orthorhombic ScTi3N4 (space group Cmmm, #65) | DFT (PBEsol) | density of states within about 0.2 eV of the Fermi energy 0.373 states/eV per atom | Voigt–Reuss–Hill shear modulus 193.0 GPa | Young's modulus E in the Hill approximation 470.1 GPa | Poisson's ratio (Hill) 0.218 | longitudinal wave speed cL in a polycrystal 10.10 km s⁻¹ | transverse sound velocity vt of the polycrystalline aggregate 6.064 km s⁻¹
D022 VPt3, (100) in-plane biaxial strain of +3% | DFT (r2SCAN) | density of states within about 0.2 eV of the Fermi energy 0.766 states/eV per atom | average band velocity magnitude at EF 3.983 10⁵ m/s | DOS spin polarization near EF 42.52 % | maximum site-projected spin moment 1.347 μB | strain energy 25.23 meV per atom | average in-plane stress (tensile positive) 8.472 GPa; vs observed: unstrained VPt3 (phase not stated): ordered moment 1 μB (for V, 1.7 K, atomically ordered)